Calculated properties

Fe3Pt2Ni in P4/mmm, (101)-oriented surface, 10.3-Å-thick slab; DFT (r2SCAN); density of states within about 0.2 eV of the Fermi energy: 0.611 states/eV per atom; spin polarization near the Fermi level: -46.56 %; maximum local spin moment: 3.308 Bohr magnetons
UAg2Tl2Se4 in C2/m, (010)-oriented surface, 6.3-Å-thick slab; DFT-LDA (remark: doubtful: it includes the strain energy of another functional's geometry); surface energy γ: 0.58 J m⁻²
CuAuF5 in C2/c, point defect Cr(Cu), substituted fraction x = 1/4; rVV10 (remark: doubtful: differences from other cells or methods may come from unequal k-meshes, smearings or other settings); maximum local spin moment: 2.385 Bohr magnetons
tetragonal BaTiO3 in P4mm, point defect S(O) (next to 1 Ti), 8.33% S substitution; DD-r2SCANH; calculated max. energy gap near EF: 3.303 eV; calculated ε(lowest unoccupied) − ε(highest occupied): 3.303 eV [experimental value: undoped BaTiO3 (tetragonal, P4mm): band gap = 3.2 eV]
MgY2Pt3Ge4 in P-4m2, neutral point defect Pt(Ge) (site 2 of 3), 30-atom supercell, elemental reference states; PET-MAD-S 1.6 (machine-learned potential); ΔEf: 0.14 eV
NiAs-type AlAs in P63/mmc, point defect Se(Al), substituted fraction x = 1/18; optB88-vdW; density of states within about 0.4 eV of the Fermi energy: 0.241 states/eV per atom
Nb3Mo3Al2C4 in P3m1, neutral Al vacancy (next to 6 Al and 6 Mo), 48-atom cell, from the pure elements; SevenNet-0 (machine-learned potential); ΔEf: 2.53 eV
InGa4BP6 in P1, neutral point defect v(P) (site 4 of 6), 24-atom supercell, elemental reference states; DFT (r2SCAN); ΔEf: 2.69 eV
PuIn in P4/mmm, (110) surface, 8.8 Å film; r2SCAN+SOC; calculated electronic band gap: 0.00 eV
HfTaNbC3 in P3m1; OFR2; density of states within about 0.4 eV of the Fermi energy: 0.412 states/eV per atom
TiIr2Ga in I4/mmm, (100)-oriented surface, 4.1-Å-thick slab; optPBE-vdW (remark: doubtful: it includes the strain energy of another functional's geometry); surface energy γ: 2.24 J m⁻²
InGa4PSb4 in R3m, (11-20)-oriented surface, 6.4-Å-thick slab; DFT (r2SCAN); average distance from each atom to its closest neighbor: 2.588 Å; film thickness measured between the outermost atomic centers: 5.238 Å; smallest interatomic separation: 2.369 Å
CuGeO3 in P21/c, (010)-oriented surface, 13.5-Å-thick slab; DFT (r2SCAN) (remark: doubtful: two programs disagree under PBEsol); net spin moment: 0.20 μB/atom
Sr2AgGa in Amm2; DFT (r2SCAN); unit cell dimension a: 4.745 Å; b lattice parameter: 4.608 Å; lattice parameter c: 11.53 Å
SrMg9Ag2 in P6/mmm, point defect In(Ag), substituted fraction x = 1/12; DFT (r2SCAN) (remark: doubtful); ΔE_sub: -0.13 eV
Ag3Ga2AlS6 in I-4; DFT (r2SCAN); conduction-band effective mass: 0.21 m_e
Cs2PdSb2 in Cmcm, (010)-oriented surface, 7.5-Å-thick slab; LAK; conduction band minimum below the vacuum level: 1.28 eV
Co3NiSi4 in P4/mmm; DFT (PBEsol); density of states within about 0.4 eV of the Fermi energy: 0.694 states/eV per atom; spin polarization near the Fermi level: -11.80 %; maximum local spin moment: 0.269 Bohr magnetons
AgSbS2 in Pnma; DFT (PBEsol) (remark: doubtful); conduction-band effective mass: 0.33 m_e
InAl2As3 in Pmn21, (010) surface, 12.4 Å film; DFT (PBEsol); surface energy γ: 0.57 J m⁻²
TiV2Se6 in C2/m, sheet, 1 ML; HISS (remark: doubtful: the cells may be in different spin or electronic states, so their differences needn't come from the stated change); net spin moment: 0.29 μB/atom
Ga2STe2 in Imm2, (100)-oriented surface, 10.3-Å-thick slab; DFT (r2SCAN); calculated direct band gap: 1.822 eV
CaAu4Cd2 in I4/mmm, (100)-oriented surface, 10.6-Å-thick slab; PET-MAD-S 1.6 (machine-learned potential); surface energy γ: 1.06 J m⁻²
Zr6PdTe2 in P-62m, (10-10)-oriented surface, 13.3-Å-thick slab; hybrid DFT (HSE06); density of states within about 0.2 eV of the Fermi energy: 0.754 states/eV per atom